{"formula": "NaAgC2N2", "sg": "R-3m", "xc": "r²SCAN", "unit cell dimension a [Å]": 3.620, "c-axis lattice parameter [Å]": 27.31}
{"formula": "BaBi2O6", "sg": "P-31m", "xc": "LDA", "computed lowest direct bandgap [eV]": 1.669, "measured": "optical gap 1.93 eV (diffuse reflectance)"}
{"formula": "Li1 S2 Sn1", "sg": "R-3m", "case": "(10-10) surface, 8.7 Å thick film", "xc": "optPBE-vdW", "conduction band minimum below the vacuum level [eV]": 4.66}
{"formula": "Ti2ZnSn", "sg": "I4/mmm", "case": "Zr substituting for Ti, 1 in 18", "xc": "r²SCAN", "substitution energy [eV]": -0.06}
{"formula": "As2 Ge1 Ni5", "case": "film, in (001) orientation,, about 11 Å thick, orientation given in the ordered crystal's axes, with bismuth in place of the outermost arsenic", "xc": "HSE12s+SOC", "work function φ [eV]": 4.33}
{"formula": "Co2 Ni2 Sn6 Y1", "sg": "Fmm2", "xc": "MACE-MPA-0 (machine-learned potential)", "cell volume per atom [Å3/atom]": 19.3}
{"formula": "Mg1 Sn1 Yb1", "sg": "P31m", "case": "neutral tin vacancy (V_Sn) (next to 3 Mg and 6 Yb), 27-site supercell, all Δμ = 0 relative to the elemental phases", "xc": "PET-OMat-S (machine-learned potential)", "energy of formation [eV]": 2.48}
{"formula": "Fe1 Pd2 Zn1", "sg": "P4/mmm", "case": "(110) surface, 7.8 Å thick film", "xc": "PBEsol", "magnetization M [Bohr magnetons per atom]": 0.85}